Simulation summary

Formula & Symmetry & Case & Method & Remark & Formation energy [eV] \\
\hline
hexagonal MgV$_4$GaC$_2$ & P-6m2, #187 & neutral vacant carbon site ($\mathrm{Va_{C}}$), 32-atom cell, chemical potentials of the pure elements & LDA & doubtful: it includes the strain energy of another functional's geometry & 3.36 \\
Ac2SH4 & R-3m & neutral Ac vacancy, 49-atom cell, from the pure elements & PBEsol & doubtful & 8.23 \\
rhombohedral TaNb$_5$C$_3$ & R3, #146 & neutral interstitial tantalum ($\mathrm{Ta_{i}}$), 36-atom cell, chemical potentials of the pure elements & PET-OMAD-S (machine-learned potential) & - & 6.00 \\
monoclinic Pb$_2$Ti$_4$O$_9$F$_2$ & C2/m, #12 & neutral vacant fluorine site ($\mathrm{Va_{F}}$), 34-atom cell, chemical potentials of the pure elements & SevenNet-0 (machine-learned potential) & - & 3.92 \\